| compound | symmetry | method | result | experiment |
|---|---|---|---|---|
| tetragonal lanthanum copper oxyselenide | P4/nmm | r²SCAN | computed energy gap 1.84 eV | band gap = 2.8 eV (ZrCuSiAs type) |
| orthorhombic LiSr₃LaFeO₈ | Amm2 | r2SCAN+U | V/N 13.1 A^3/atom | - |
| CsTl4I5 | P4/mmm | r2SCAN+rVV10 | formation energy per atom -0.92 eV per atom | - |
| orthorhombic LuScB₈ | Cmmm | r²SCAN | formation energy per atom -0.56 eV per atom | - |